Simulation summary

Task: estimate the HSE06 result for the Si-Y pair (Si_Al–Y_Al) in AlN (minimum-energy configuration at every charge state) (remark: a charge isn't stable at this strain; not checked against measurements).
Answer: defect level E(+1/0) − E_v, (001) biaxial strain of +2% 5.040 eV

Task: estimate the r2SCAN+rVV10 result for the reaction O-SiH2(NEt2)* + H2O → O-SiH2(OH)* + HNEt2 (co-reactant's ligand exchange; following O-H* + SiH2(NEt2)2 → O-SiH2(NEt2)* + HNEt2; the grafted Si is bonded to one O of the surface) on hydroxylated monoclinic HfO2(-111), with 2.3 terminal OH and 2.3 bridging OH per nm² (1.31 nm² cell).
Answer: Si-O bond length of the newly formed bond in the product 1.70 Å